[PBE0-D3(BJ)//ωB97X-D3(BJ)] gas-phase dissociative electron attachment e⁻ + IrCp(NH3) → Ir(NH3)⁻ (as loosely held pieces) + Cp (remark: not checked against measurements): Eth (thermochemical, 0 K) = 2.78 eV
[r2SCAN-D4/SMD//B3LYP-D4] aqueous-phase scission of the germanium–silicon bond in GeH(SiH3)(OH)-SiH3 (a molecular model for SiGe) by HF, 3 additional explicit water molecules, 1 M etchant, associative mechanism (remark: this method missed its lab check; the change with temperature is unreliable; ωB97M-V's barriers for Ge and SiGe are far above those from measured etch rates): common logarithm of the transition-state theory (TST) rate per bond per second in 1 molar etchant at 80 °C = -10.5
[DD-RSH-CAM] corundum-type gallium oxide, S_O center (remark: an unsure finite-size correction; the host's gap may be too wide): (6+/5+) CTL above the VBM = 2.41 eV, (6+/5+) CTL below the CBM = 3.50 eV
[r2SCAN+rVV10] AlEt3 adsorbed on bare α-quartz SiO2(0001), closed by siloxane bridges, coverage 0.70 per nm², intact: distortion energy of the surface on adsorption = 0.03 eV, adsorbate strain energy (distortion/interaction analysis) = 0.07 eV, adsorbate-surface interaction energy E_int at the adsorbed geometry = -0.78 eV, nonlocal dispersion contribution to the adsorption energy = -0.45 eV
[rev-vdW-DF2] adsorbate-free Mo(110) surface, ordered monolayer of the thiol C10H5F17S (R-SH → RS* + ½ H2, R = 1H,1H,2H,2H-perfluorodecyl), molecules packed at 2.38 per nm², 1 to a cell (remark: this kind of calculation missed its lab check): monolayer thickness d between the uppermost atoms of the uncoated substrate and of the molecules, neglecting H = 11.1 Å
[PBEsol ΔSCF on r2SCAN+rVV10 geometries] fluorinated monoclinic HfO2(-111) surface (18.3 F/nm²), C atom (in C2H6In; bonded to 3 H and In; one of 2 alike) of reacted InMe3 (split into C2H6In (on F) and CH3 (on Hf)), surface concentration Γ = 0.76 nm⁻² (remark: its lab check passed, but had no case like this; the surface is metastable, as it has a lower form; other products may be lower): C 1s core-electron binding energy (CEBE) from the adsorbate-free substrate's vacuum level on a scale anchored to one measured line = 290.50 eV
[rev-vdW-DF2] conversion of adsorbed CH2CHCHCH2 and adsorbed oxygen into adsorbed CH2CHCCH2 and adsorbed OH on Rh(211) (remark: this method missed its lab check): ΔE‡ from the separately adsorbed reactants = 1.68 eV
[transition-state theory on rev-vdW-DF2//r2SCAN+rVV10] amorphous TiO2 with 4.1 OH/nm², reaction Ru(tmm)(CO)3 → Ru(tmm)(CO)2* + CO (Ru(tmm)(CO)3 = tricarbonyl(trimethylenemethane)ruthenium) at a full inhibitor layer of trimethoxy(propyl)silane (bound by Si(nPr)(OMe)3 + H* → SiC5H13O2* + CH4O; 2.0 per nm²), 1.46 nm² supercell, gas pressure 10 Pa (remark: not checked against measurements; one patch of a glass that a learned potential made; with estimated vibrations): log10 of the surface reaction rate constant relative to the adsorbed state, k in s⁻¹, T = 250 °C = -5.5